DFT results

DFT (PBE) run on ordered Al0.5Ga0.5As [Cm] finished: calculated band gap = 0.7 eV
DFT (PBE) run on RuCoSi2 [P4/mmm] finished: formation energy from the elements = -0.5 eV atom⁻¹
rev-vdW-DF2 run on ordered W0.5Mo0.5Se0.75Te1.25 [P3m1] finished: formation energy from the elements = -0.3 eV atom⁻¹
WC run on cassiterite (SnO2), (001) biaxial strain, ε = +2% finished: average electron effective mass = 0.15 m₀ [lab value: unstrained SnO2 (rutile, P42/mnm): electron mass = 0.24 m_e]
DFT-LDA run on ordered Ta0.4Nb0.6N [C2/m] finished: electronic DOS in a window of about ±0.2 eV centered on the Fermi energy = 0.399 states/eV per atom
rigid-ion Morse (force field) run on ordered BaZr0.5Ti0.5O3 [P4mm], initial space group Cm (remark: doubtful) finished: mean atomic volume = 14 Å3/atom
vdW-DF-cx run on ordered CoPdSi0.5Ge0.5 [Pm], cell parameters taken from Co2Ni2SiGe finished: electronic DOS in a window of about ±0.4 eV centered on the Fermi energy = 0.623 states/eV per atom
r2SCAN meta-GGA run on Zr2CN [P4/mmm] finished: electronic DOS in a window of about ±0.2 eV centered on the Fermi energy = 0.237 states/eV per atom, average electron speed at the Fermi level = 8.481 10⁵ m/s, arithmetic mean of the Voigt and Reuss shear moduli = 185.8 GPa, VRH-averaged elastic modulus E = 446.3 GPa, elastic stiffness coefficient c11 = 489.8 GPa, elastic stiffness coefficient c12 = 142.7 GPa